| crystal | symmetry | system | method | remark | result |
|---|---|---|---|---|---|
| TiNiGeV | Pmn21 | - | optB86b-vdW | doubtful: it includes the strain energy of another functional's geometry | formation energy per atom -0.35 eV/atom |
| WMoSe2Te2 | P3m1, no. 156 | V(W)^0 (site 1 of 2), 36-atom host supercell, chemical potentials taken from the elemental phases | r2SCAN+rVV10 | - | ΔE_f 3.44 eV |
| Cd3Zn3S4Se2 | P3m1, no. 156 | V(Zn)^0 (next to 1 S and 3 Se), supercell size: 36 atoms | DFT-LDA | doubtful: the moment doesn't fit the electron count, so bands are partly filled on this k-mesh | calculated largest eigenvalue gap in the neighborhood of the Fermi level 0.639 eV; calculated energy of the lowest unoccupied state relative to the highest occupied state 0.000 eV |
| SnGeSi | P3m1, no. 156 | Al(Ge) (next to 3 Ge and 1 Si), on 1 of 12 sublattice sites | B3LYP | - | calculated largest eigenvalue gap in the neighborhood of the Fermi level 0.271 eV; calculated energy of the lowest unoccupied state relative to the highest occupied state 0.000 eV |